{"compound": "AgCuAl2Te4", "space_group": "I-42m", "system": "Si on Al's site", "method": "r²SCAN+rVV10 with HSE06 band edges", "emission width at 300 K (hole capture at charge 0) [eV]": 0.26}